First-principles data

formula; symmetry; case; theory; remark; result
cubic diamond (C); -; Sn_C–N_C, charge 0, spin 1/2, about Cs symmetry, nucleus: C with 4 C at 1.53 to 1.55 Å, 2.34 Å from the atom with the most spin, mean of 2 alike; DD-PBE0 on HSE06 geometries; -; "¹³C Fermi contact term a 40.5 MHz; b(¹³C) (where A∥ = a + 2b) 3.61 MHz; Voronoi atomic spin population ρ 0.034 electrons"
4H-SiC; No. 186; Fᵢ–B_C, 4H polytype, charge -1, spin 1/2, on the quasi-cubic site of C, about Cs symmetry, nucleus: C with 4 Si at 1.87 to 1.89 Å, 3.02 Å from the atom with the most spin, mean of 2 alike; r2SCAN on HSE06 geometries; "this charge is never the stable one; in a test radical the isotropic part was over 25% off the all-electron value"; "¹³C Fermi contact term a 14.0 MHz; b(¹³C) (where A∥ = a + 2b) 3.65 MHz"